DFT results

According to r2SCAN meta-GGA, S at the Σ5 (001) twist grain boundary in fcc Cu (substituting on the most open Cu site, one solute atom per 0.64 nm²) (remark: this method missed its lab check) has an energy change on moving the solute from a substitutional site in bulk Cu to the segregation site of -0.29 eV.
According to transition-state theory on rev-vdW-DF2//r²SCAN+rVV10, the reaction Ru(chd)(CO)2* + H2 → Ru(chd)(CO)(H2)* + CO (with the co-reactant's H-H bond parted) on amorphous Si3N4 with 4.3 NH2 and 4.3 NH per nm², carrying the product of Ru(chd)(CO)3 → Ru(chd)(CO)2* + CO (1.16 nm² supercell, gas pressure 10 Pa) (remark: not checked against measurements; a lower path may exist; its edge-sharing tetrahedra may be unusually reactive; one patch of a glass that a learned potential made; the slab has a lower form; with estimated vibrations) has a log10 of the net rate per site in s⁻¹ at 150 °C, ignoring competing reactions of -16.1, a log10 of the net rate per site in s⁻¹ at 250 °C, ignoring competing reactions of -12.3, a log10 of the net rate per site in s⁻¹ at 350 °C, ignoring competing reactions of -9.7 and a log10 of the net rate per site in s⁻¹ at 450 °C, ignoring competing reactions of -7.8.